Compound  Symmetry  System  Functional  Result
monoclinic Bi2Sb2SeTe5  C2/m, #12  -  rev-vdW-DF2  alloy formation enthalpy from the C2/m parent compounds Sb4SeTe5 and Bi4SeTe5 5.822 meV atom⁻¹
trigonal Al2NP  P3m1, #156  -  r2SCANh  volume 15 Å^3/atom
orthorhombic cesium rubidium gold selenide (CsRbAu2Se2)  Amm2, #38  -  HSE06  volume 37 Å^3/atom
CsKBr2  R-3m  at 3 GPa  HISS  computed minimum direct band gap 6.362 eV